{"compound": "PtNb2Ti", "space_group": "Ama2", "method": "HISS", "DOS within ~0.2 eV of EF [states/eV per atom]": 0.424}
{"compound": "AgZn", "space_group": "I4_1/amd", "method": "WC", "DOS within ~0.2 eV of EF [states/eV per atom]": 0.177, "Fermi velocity averaged over the Fermi surface [10⁵ m/s]": 12.91}
{"compound": "La4CuIn3", "space_group": "Pmm2", "system": "+1% uniaxial strain along [010]", "method": "vdW-DF3-opt1", "DOS within ~0.2 eV of EF [states/eV per atom]": 1.037, "energy difference ΔE with respect to the unstrained lattice [meV per atom]": 0.192, "uniaxial tensile stress (negative in compression) [GPa]": 0.301}
{"compound": "ZnSnSSe", "space_group": "R-3m", "method": "PBEsol", "DOS within ~0.2 eV of EF [states/eV per atom]": 0.118, "G_VRH [GPa]": 21.84, "Hill-averaged Young's modulus [GPa]": 59.41, "C11 [GPa]": 94.30, "C12 [GPa]": 61.78, "C13 [GPa]": 55.84}
{"compound": "LaRhP", "space_group": "I41md", "method": "optB88-vdW", "DOS within ~0.2 eV of EF [states/eV per atom]": 0.567}
{"compound": "AlNiCoNb", "space_group": "F-43m", "system": "at 3 GPa", "method": "r2SCAN", "DOS within ~0.2 eV of EF [states/eV per atom]": 0.679, "Fermi velocity averaged over the Fermi surface [10⁵ m/s]": 2.942, "electron spin polarization in an energy window around EF [%]": -53.09, "maximum local spin moment [μ_B]": 1.413}
{"compound": "Ru3Al5", "space_group": "P2/m", "method": "HSE12s+SOC", "DOS within ~0.2 eV of EF [states/eV per atom]": 0.333}
{"compound": "TiRh3", "space_group": "Pm-3m", "system": "-1.5% uniaxial strain along [111]", "method": "MS2", "DOS within ~0.2 eV of EF [states/eV per atom]": 0.764, "Fermi velocity averaged over the Fermi surface [10⁵ m/s]": 4.474}